First-principles data

Q: What does r2SCAN+rVV10 give for orthorhombic ZnNH2Cl [I212121]?
A: The change of the mean refractive index with pressure is 27.21 10⁻³ per GPa, the largest stress-optic coefficient is 20.5 per TPa, the largest acousto-optic figure of merit for longitudinal sound is 22.2 10⁻¹⁵ s³/kg and the largest Brillouin figure n⁷p²/ρv is 363.9 10⁻⁹ m² s/kg.

Task: estimate the r2SCAN result for hexagonal CuPt3NiY [P-6m2].
Answer: volume 16.5 Å³/atom

Q: What does r2SCAN give for NaLiRe2N4 [P-3m1]?
A: The density is 9.68 g/cm³ and the energy above competing phases is 2 meV/atom.

Q: What does r2SCAN give for YCuGe2 [Cmcm]?
A: The density is 6.73 g/cm³, the energy above competing phases is 45 meV/atom, the cohesive energy is 4.50 eV/atom and the states at Fermi level is 0.21 per eV per atom.

Task: estimate the r2SCAN result for cubic PbHgPd [F-43m].
Answer: density 12.02 g/cm³, energy above competing phases 31 meV/atom, cohesive energy 2.64 eV/atom and states at Fermi level 0.36 per eV per atom

Task: estimate the r2SCAN result for UHfC2 [I41/amd].
Answer: largest atomic moment 0.68 μB, magnetisation 0.00 T, size of the spin polarisation at Fermi level 0.0 % and lead of parallel spins over the best other order -8.7 meV per magnetic atom

Q: What does Boltzmann equation in PET-MAD, on a structure that the potential relaxed and DFT didn't give for orthorhombic Sc2YLuO6 [Pmn21] (temperature: 300)?
A: The share of the lattice thermal conductivity that is tunnelling between modes at 300 K by the Boltzmann equation in a learned potential is 20 %, the share of the heat-carrying phonons' scattering that is by four-phonon collisions at 300 K by the Boltzmann equation in a learned potential is 5 % and the free path beyond which half of the heat is carried at 300 K by the Boltzmann equation in a learned potential is 14.6 nm.

Q: What does r2SCAN give for tetragonal PdRaH2 [P4/mbm]?
A: The magnetic moment is 0.00 μB/atom.

Task: estimate the r2SCAN+rVV10 result for hexagonal MgLa3Sb5 [P63/mcm].
Answer: density 6.86 g/cm³, energy above competing phases 63 meV/atom, cohesive energy 4.23 eV/atom and states at Fermi level 0.57 per eV per atom

Q: What does r2SCAN give for CsBaBi6 [R-3m]?
A: The spin polarisation of the current, negative for the minority spin is 0.0 %, the lowest plasma frequency of any direction is 0.53 eV, the highest plasma frequency of any direction is 3.44 eV, the resistivity times mean free path is 30.8 10⁻¹⁶ Ω m², the resistivity times mean free path, along the best axis is 20.9 10⁻¹⁶ Ω m² and the resistivity times mean free path, along the worst axis is 598.2 10⁻¹⁶ Ω m².

Q: What does r2SCAN+rVV10 give for triclinic PbK2O2 [P-1]?
A: The magnetic moment is 0.00 μB/atom.

Task: estimate the r2SCAN+rVV10 result for CuGaTe2 [P-42c].
Answer: formation energy -0.32 eV/atom
Experiment gives CuGaTe2 (I-42d) a formation enthalpy of -168.2 kJ/mol.

Q: What does HSE06 give for Na2PbSeBr2 [I4/mmm]?
A: The calculated band gap is 1.50 eV.

Q: What does r2SCAN give for trigonal CdSrAsH [P3m1]?
A: The density is 5.35 g/cm³, the energy above competing phases is 32 meV/atom and the cohesive energy is 2.75 eV/atom.

Task: estimate the r2SCAN+rVV10 result for monoclinic Ti4PbCa3O12 [Pm].
Answer: formation energy -3.27 eV/atom

Task: estimate the r2SCAN result for orthorhombic Mg2BaSe3 [Cmc21].
Answer: volume 31.5 Å³/atom

Task: estimate the anisotropic Eliashberg theory in PBEsol result for tetragonal Mo2CH [I41/amd].
Answer: superconducting temperature by anisotropic Eliashberg theory 11.2 K

Q: What does r2SCAN give for HgGaAsS [R3m]?
A: The density is 6.49 g/cm³, the energy above competing phases is 32 meV/atom and the cohesive energy is 2.66 eV/atom.

Q: What does HSE06+D3 give for Y2ThC2Br2 [R-3m]?
A: The volume is 21.7 Å³/atom.

Task: estimate the r2SCAN+rVV10 result for Cs2TiO2F2 [Fmm2].
Answer: formation energy -3.08 eV/atom

Q: What does r2SCAN give for BaSrMg4N4 [P-3m1]?
A: The formation energy is -0.81 eV/atom.

Task: estimate the the Bethe-Salpeter equation (on r2SCAN's bands) result for GaOF [Pmn21].
Answer: height of the first bright exciton above the lowest singlet 0.000 meV

Task: estimate the r2SCAN result for cubic MnMo3 [Pm-3n].
Answer: magnetic moment 0.00 μB/atom

Task: estimate the r2SCAN result for 3R-CuLaO2.
Answer: formation energy -2.47 eV/atom

Task: estimate the r2SCAN+rVV10 result for monoclinic NbTaO4Br2 [P21/m].
Answer: density-of-states mass of the electrons 1.23 mₑ, electron mass in the lightest direction 0.30 mₑ, electrons' distance to the next band at their edge 0.28 eV, density-of-states mass of the holes 3.60 mₑ, hole mass in the lightest direction 0.97 mₑ and hole mass in the heaviest direction 6.73 mₑ

Task: estimate the r2SCAN result for rhombohedral PbCaF6 [R-3].
Answer: formation energy -2.91 eV/atom

Task: estimate the a calculation of effective masses (r2SCAN on HSE06's structure, without spin-orbit coupling) result for K2ZnSbCl [P63/mmc].
Answer: mean mass of the heavier carrier in r2SCAN 0.41 mₑ

Task: estimate the r2SCAN result for CaVO2F3 [Cc].
Answer: formation energy -3.32 eV/atom

Q: What does at 0 K, the Pockels tensor give for cubic Al2CdSe4 [Fd-3m]?
A: The largest clamped Pockels coefficient r is 0.00 pm/V, the largest clamped n³r over the permittivity along the field is 0.00 pm/V and the clamped n³r in the best direction is 0.0 pm/V.

Q: What does G0W0 with spin-orbit coupling give for tetragonal Bi2LuO4I [P4/mmm]?
A: The calculated band gap is 2.26 eV.

Task: estimate the r2SCAN+rVV10 result for Ir2Pt2Be5 [I4/mmm].
Answer: spin polarisation of the current, negative for the minority spin 0.0 %, root-mean-square Fermi velocity 8.36 10⁵ m/s, lowest plasma frequency of any direction 3.04 eV, resistivity times mean free path 13.8 10⁻¹⁶ Ω m², resistivity times mean free path, along the best axis 10.2 10⁻¹⁶ Ω m² and resistivity times mean free path, along the worst axis 48.3 10⁻¹⁶ Ω m²

Task: estimate the r2SCAN result for hexagonal Nb3NaB8 [P6/mmm].
Answer: formation energy -0.56 eV/atom